Simulation summary

Within r2SCAN+rVV10, PCl3 adsorbed on bare W(110) (coverage 0.88 per nm², intact) (remark: at best metastable, as a reacted form is lower in r2SCAN+rVV10) is found to have a shortest bond from adsorbate P to surface W of 2.27 Å, a shortest bond from adsorbate Cl to surface W of 2.57 Å and a largest change in P-Cl bond length on adsorption of 0.190 Å.